Q: What does RPBE against the same mixture relaxed again give for monoclinic C4 Hf1 Nb5 in C2/m, No. 12 (compare: mixture)?
A: The energy in RPBE above the mixture of its competing phases is 62 meV per atom.

Task: estimate the RPBE against the same mixture relaxed again result for cubic Cu2 Li1 Si1 in Fm-3m, No. 225 (compare: mixture).
Answer: energy in RPBE above the mixture of its competing phases 4 meV per atom

Q: What does RPBE against the same mixture relaxed again give for Ta7Co6 in R-3m (compare: mixture)?
A: The energy in RPBE above the mixture of its competing phases is -76 meV per atom.

Q: What does RPBE against the same mixture relaxed again give for LuAlO3 in Pnma (compare: mixture)?
A: The energy in RPBE above the mixture of its competing phases is 44 meV per atom.

Task: estimate the RPBE against the same mixture relaxed again result for orthorhombic Ba1 In2 Sb4 in Pnma, No. 62 (compare: mixture).
Answer: energy in RPBE above the mixture of its competing phases 29 meV per atom

Task: estimate the RPBE against the same mixture relaxed again result for monoclinic Nb6C5 in C2/m, No. 12 (compare: mixture).
Answer: energy in RPBE above the mixture of its competing phases -68 meV per atom

Task: estimate the RPBE against the same mixture relaxed again result for Y4Co4Ga in C2/m (compare: mixture).
Answer: energy in RPBE above the mixture of its competing phases -1 meV per atom

Q: What does RPBE against the same mixture relaxed again give for Heusler CeCu2In (compare: mixture)?
A: The energy in RPBE above the mixture of its competing phases is 1 meV per atom.

Task: estimate the RPBE against the same mixture relaxed again result for rhombohedral Bi2 Ca3 Te6 in R-3m, No. 166 (compare: mixture).
Answer: energy in RPBE above the mixture of its competing phases 13 meV per atom

Task: estimate the RPBE against the same mixture relaxed again result for tetragonal In1 Ni2 Sc2 in P4/mbm, No. 127 (compare: mixture).
Answer: energy in RPBE above the mixture of its competing phases -3 meV per atom

Task: estimate the RPBE against the same mixture relaxed again result for trigonal Ag6 In1 Sr2 in P-3m1, No. 164 (compare: mixture).
Answer: energy in RPBE above the mixture of its competing phases 28 meV per atom

Task: estimate the RPBE against the same mixture relaxed again result for orthorhombic scandium digermanide in Cmcm, No. 63 (compare: mixture).
Answer: energy in RPBE above the mixture of its competing phases -2 meV per atom

Task: estimate the RPBE against the same mixture relaxed again result for cubic pyrochlore cadmium pyroniobate (compare: mixture).
Answer: energy in RPBE above the mixture of its competing phases 11 meV per atom

Q: What does RPBE against the same mixture relaxed again give for rhombohedral As1 B24 Ti11 in R-3m, No. 166 (compare: mixture)?
A: The energy in RPBE above the mixture of its competing phases is 125 meV per atom.

Q: What does RPBE against the same mixture relaxed again give for tetragonal Al1 Cu1 Fe1 in P4/nmm, No. 129 (compare: mixture)?
A: The energy in RPBE above the mixture of its competing phases is 15 meV per atom.

Task: estimate the RPBE against the same mixture relaxed again result for tetragonal Ca1 Cu9 Ga2 in I4_1/amd, No. 141 (compare: mixture).
Answer: energy in RPBE above the mixture of its competing phases 0.0 meV per atom

Q: What does RPBE against the same mixture relaxed again give for orthorhombic Ag2 Bi2 La1 in Cmcm, No. 63 (compare: mixture)?
A: The energy in RPBE above the mixture of its competing phases is 21 meV per atom.

Task: estimate the RPBE against the same mixture relaxed again result for orthorhombic Hg3 Sn2 Sr3 in Cmcm, No. 63 (compare: mixture).
Answer: energy in RPBE above the mixture of its competing phases 23 meV per atom

Task: estimate the RPBE against the same mixture relaxed again result for CaCu3Ir4O12 in Im-3 (compare: mixture).
Answer: energy in RPBE above the mixture of its competing phases 77 meV per atom

Q: What does RPBE against the same mixture relaxed again give for tetragonal Mn1 Pt6 W1 in P4/mmm, No. 123 (compare: mixture)?
A: The energy in RPBE above the mixture of its competing phases is 46 meV per atom.

Task: estimate the RPBE against the same mixture relaxed again result for Ti4Rh4SnSb3 in P-43m (compare: mixture).
Answer: energy in RPBE above the mixture of its competing phases 19 meV per atom

Task: estimate the RPBE against the same mixture relaxed again result for CoGe2 in Cmce (compare: mixture).
Answer: energy in RPBE above the mixture of its competing phases 9 meV per atom

Task: estimate the RPBE against the same mixture relaxed again result for MgTiRh in P4/nmm (compare: mixture).
Answer: energy in RPBE above the mixture of its competing phases -12 meV per atom